Calculated properties

Task: estimate the rev-vdW-DF2 result for the band of the symmetric C-H stretch of CH3 bonded to C (mixed with the antisymmetric C-H stretch of CH3 bonded to N; one mode per cell) at the reacting site before the step O-Hf(NEtMe)(OH)2* + H2O → O-Hf(OH)3* + HNEtMe (earlier: Hf(NEtMe)4 binds at O-H and loses NEtMe as HNEtMe, then H2O replaces the grafted group's NEtMe with OH, releasing HNEtMe (twice)) on α-cristobalite SiO₂(101) with a single-silanol density of 4.9 nm⁻² (cell area 1.6 nm²).
Answer: mean length of the bonds involved in the stretch 1.102 Å

Task: estimate the PBEsol result for the band of the Si-O stretch of O bonded to Ga and Si (mixed with the Ga-O stretch of O bonded to Ga and Si; one mode per cell) at the reacting site before the step O-SiH3* + H2O → O-SiH2(OH)* + H2 (earlier: SiH3(NiPr2) binds at O-H and loses NiPr2 as HNiPr2) on a-InGaZnO₄ with 6.9 surface OH sites per nm² (cell area 1.2 nm²) (remark: one small patch, and a learned potential made the glass).
Answer: mean length of the bonds involved in the stretch 1.632 Å